{"compound": "ZnY2Se4 spinel", "system": "(100) surface plane", "method": "r2SCAN+rVV10", "remark": "may be polar", "specific surface energy [J/m²]": 0.76}
{"compound": "Pt4LaB", "space_group": "P6/mmm", "method": "r2SCAN", "E_f [eV/atom]": -0.89}